First-principles data

TaVC₂ [P6₃mc] was studied in PET-MAD-S 1.6 (machine-learned potential) (remark: doubtful: the cell is unstable against strain in DFT), where its single-crystal elastic constant C44 equals 93.62 GPa.
Within LDA (VWN), HgBe₃S₂Se₂ [Pmm2] (+2% equibiaxial strain in (010)) is found to have a harmonic mean of the directional hole effective masses of 0.630 mₑ.
Within DFT (r2SCAN), Al4PAs3 [Pmm2] (remark: doubtful) is found to have a harmonic mean of the directional hole effective masses of 0.291 mₑ.
Within PET-OMat-S (machine-learned potential), PdNiGe₂ [Pmn2₁] is found to have a Hill-averaged shear modulus GH of 43.24 GPa and an E_Hill of 116.0 GPa.
BAlNSb [Pmm2] (at 9 GPa) was studied in DFT-LDA, where its calculated band gap equals 0.00 eV.
Within PET-OMat-S (machine-learned potential), Ti₃Zn [Pmm2] is found to have a K0 of 101 GPa.
Within r2SCAN+rVV10, Al₂YLuO₆ [P3m1] (remark: doubtful: it includes the strain energy of another functional's geometry) is found to have a formation energy per atom of -3.43 eV per atom.
Within WC, Ti5Si3 [P63/mcm] is found to have a density of states within about 0.4 eV of the Fermi energy of 0.721 states/eV per atom.
Within DFT (PBE), MgCd₂ZnSe₄ [Pmmm] (at a pressure of 3 GPa) is found to have a unit-cell edge length a of 3.910 Å, a unit-cell edge length b of 5.525 Å, a lattice parameter c of 7.821 Å, a density ρ of 6.196 g/cm³, a mean nearest-neighbor separation of 2.746 Å and an average distance from the Se site to its 6 nearest neighbors of 2.764 Å.
CsLuZr₂O₆ [Amm2] (at a pressure of 1.5 GPa) was studied in revTPSS, where its calculated band gap equals 3.72 eV.
Ga₆P₅As [P3m1] was studied in DFT (PBE), where its mean atomic volume equals 21.4 A^3/atom.
HfSi₄C₅ [P3m1] was studied in DFT (PBEsol), where its calculated smallest direct gap equals 1.332 eV.